DFT results

HISS run on monoclinic Y2O3 in C2/m, (001) surface, 14.0 Å film finished: ionization potential = 3.6 eV
PBEsol run on CrFe2Al in P4/mmm, No. 123 finished: density of states within about 0.4 eV of the Fermi level = 1.180 states/eV per atom, largest spin moment on one atom = 0.000 μB
LDA run on Al4Zr2C5 in R-3m, No. 166, Fe_{Al} center (site 2 of 2), 1 in 12 (remark: doubtful: it includes the strain energy of another functional's geometry) finished: substitution energy = 1.4 eV
PBEsol run on NbCoGe in Pnma, (001) surface, 14.2 Å film finished: surface energy = 3.0 J/m²
PET-OMat-S (machine-learned potential) run on RhCo4 in R-3m, No. 166, (10-11) face, 8.8 Å film finished: surface energy = 2.3 J/m²
r²SCAN run on Sc2N in P63mc, No. 186, (11-20) face, 8.0 Å film finished: mean distance to the nearest neighbour = 2.113 Å, distance between the film's outermost nuclei = 6.515 Å, shortest distance between two atoms = 2.017 Å
PBEsol run on MgLuAlO4 in R3m, No. 160, (11-20) face, 8.4 Å film finished: surface energy = 1.2 J/m²
LDA run on Ti2MnFePt2Al2 in P-4m2, neutral Ti-on-Fe antisite, 32-atom cell, from the pure elements (remark: doubtful: it includes the strain energy of another functional's geometry) finished: defect formation energy = 0.8 eV